{"compound": "tetragonal Co4PdPt4", "space_group": "I4/mmm, no. 139", "method": "r2SCAN", "Fermi-level density of states g(E_F) in the presence of SOC [per eV per atom]": 0.75}
{"compound": "monoclinic KNiPaTe3", "space_group": "P21/m, no. 11", "method": "r²SCAN+rVV10", "Fermi-level density of states g(E_F) in the presence of SOC [per eV per atom]": 0.49}
{"compound": "hexagonal HoIrIn", "space_group": "P-62m, no. 189", "method": "r2SCAN", "Fermi-level density of states g(E_F) in the presence of SOC [per eV per atom]": 0.60}
{"compound": "tetragonal IrZnGa4", "space_group": "I4/mcm, no. 140", "method": "r2SCAN", "Fermi-level density of states g(E_F) in the presence of SOC [per eV per atom]": 0.39}
{"compound": "tetragonal TaVNi14", "space_group": "P4/mmm, no. 123", "method": "r2SCAN", "Fermi-level density of states g(E_F) in the presence of SOC [per eV per atom]": 0.86, "cohesive energy per atom with spin-orbit coupling (SOC) [eV/atom]": 4.86}
{"compound": "monoclinic Y8Sb3Te4", "space_group": "C2/m, no. 12", "method": "r²SCAN+rVV10", "Fermi-level density of states g(E_F) in the presence of SOC [per eV per atom]": 0.45}
{"compound": "hexagonal Sc4C2SbSe", "space_group": "P-6m2, no. 187", "method": "r2SCAN", "Fermi-level density of states g(E_F) in the presence of SOC [per eV per atom]": 0.18}
{"compound": "monoclinic La6Ge2PTe3", "space_group": "C2/m, no. 12", "method": "r²SCAN+rVV10", "Fermi-level density of states g(E_F) in the presence of SOC [per eV per atom]": 0.24}
{"compound": "monoclinic SrCuThSe4", "space_group": "P21/m, no. 11", "method": "r²SCAN+rVV10", "Fermi-level density of states g(E_F) in the presence of SOC [per eV per atom]": 0.08}
{"compound": "orthorhombic VRh2Pt3", "space_group": "Fddd, no. 70", "method": "r2SCAN", "Fermi-level density of states g(E_F) in the presence of SOC [per eV per atom]": 1.03, "cohesive energy per atom with spin-orbit coupling (SOC) [eV/atom]": 5.43}
{"compound": "orthorhombic V6WCr5", "space_group": "Cmmm, no. 65", "method": "r2SCAN", "Fermi-level density of states g(E_F) in the presence of SOC [per eV per atom]": 1.04, "cohesive energy per atom with spin-orbit coupling (SOC) [eV/atom]": 4.36}
{"compound": "monoclinic Sr3Ca2Ir", "space_group": "C2/c, no. 15", "method": "r²SCAN+rVV10", "Fermi-level density of states g(E_F) in the presence of SOC [per eV per atom]": 0.66}
{"compound": "tetragonal Ca2Ir3InGa4", "space_group": "P-4m2, no. 115", "method": "r2SCAN", "Fermi-level density of states g(E_F) in the presence of SOC [per eV per atom]": 0.41}
{"compound": "monoclinic Tl5AsTe", "space_group": "P21/m, no. 11", "method": "r²SCAN+rVV10", "Fermi-level density of states g(E_F) in the presence of SOC [per eV per atom]": 0.21}
{"compound": "Li3Pa2USe6", "space_group": "C2/m", "method": "r2SCAN", "Fermi-level density of states g(E_F) in the presence of SOC [per eV per atom]": 0.44}
{"compound": "monoclinic Pd8Cu2Sb", "space_group": "C2/m, no. 12", "method": "r2SCAN", "Fermi-level density of states g(E_F) in the presence of SOC [per eV per atom]": 0.49}
{"compound": "Hf3IrCu2Al3", "space_group": "P-62m", "method": "r2SCAN", "Fermi-level density of states g(E_F) in the presence of SOC [per eV per atom]": 0.61, "cohesive energy per atom with spin-orbit coupling (SOC) [eV/atom]": 5.42}
{"compound": "orthorhombic Ca6In5Bi", "space_group": "Cmmm, no. 65", "method": "r2SCAN", "Fermi-level density of states g(E_F) in the presence of SOC [per eV per atom]": 0.34}
{"compound": "tetragonal Np2AuSb4", "space_group": "P-4m2, no. 115", "method": "r²SCAN+rVV10", "Fermi-level density of states g(E_F) in the presence of SOC [per eV per atom]": 0.61}
{"compound": "tetragonal W2AlGe3", "space_group": "P4mm, no. 99", "method": "r2SCAN", "Fermi-level density of states g(E_F) in the presence of SOC [per eV per atom]": 0.34}
{"compound": "hexagonal Nb2Mn3Ir", "space_group": "P63/mmc, no. 194", "method": "r2SCAN", "Fermi-level density of states g(E_F) in the presence of SOC [per eV per atom]": 0.65, "cohesive energy per atom with spin-orbit coupling (SOC) [eV/atom]": 5.10}
{"compound": "tetragonal Ce3Ta2N6", "space_group": "I4/mmm, no. 139", "method": "r2SCAN", "Fermi-level density of states g(E_F) in the presence of SOC [per eV per atom]": 0.51}
{"compound": "Ca2Ir4SnGe3", "space_group": "P-4m2", "method": "r2SCAN", "Fermi-level density of states g(E_F) in the presence of SOC [per eV per atom]": 0.39}
{"compound": "rhombohedral Y8Ge3Te5", "space_group": "R-3m, no. 166", "method": "r²SCAN+rVV10", "Fermi-level density of states g(E_F) in the presence of SOC [per eV per atom]": 0.26}